Computed values

Formula  System  Method  Remark  Result
rutile TiO2  Cr replacing Ti (Cr_Ti), N↑ − N↓ equivalent to 1 μB at q = +1 and 2 μB at q = 0  DD-r2SCAN  a lower electronic state was found; depends on the cell's size; such barriers missed their lab check, and real ones can be far lower  Eb,n (classical, CC diagram, q = +1 before capture) 0.72 eV; Marcus barrier height for electron trapping at the defect with charge +1 0.69 eV
bare, distorted (100) surface of cubic TaN  surface Ta atom (bonded to 5 N, and to C of the adsorbate; 0.5 Å below the adsorbate-free surface's top heavy atom) beside reacted CH3F (split into CH3 (on Ta) and F (on Ta)), θ = 0.65 nm⁻²  RPBE ΔSCF on r2SCAN+rVV10 geometries  its lab check passed, but had no case like this; the thin slab distorts; the surface is metastable, as it has a lower form; the slab is probably too thin, so it may be 0.4 eV off; its calibration, in a metal, may not carry over; other products may be lower  Ta 4f7/2 binding energy (referenced to the Fermi level, calibrated to one measured line) 23.61 eV
trigonal YOF  Li replacing Y (Li_Y)  DD-RSH-CAM  the host's gap may be too wide  (0/-2) transition level above the valence band 3.25 eV; (0/-2) transition level below the conduction band 5.27 eV
first intermediate in the aqueous cleavage of the Ge-Ge bond of GeH2(GeH3)-GeH3 (a cluster model of germanium) by F⁻  6 further explicit waters, etchant at 1 mol/L, direct path with no adduct; at this point: with the bond broken and a new group on the center  ωB97M-V/SMD//B3LYP-D4  -  Wiberg bond index (WBI) for the Ge-Ge bond to the departing group 0.09; partial charge on the central Ge from IAO population analysis 0.65 e; IAO atomic charge on the departing Ge atom -0.33 e; Wiberg bond order of the new Ge–F bond 0.47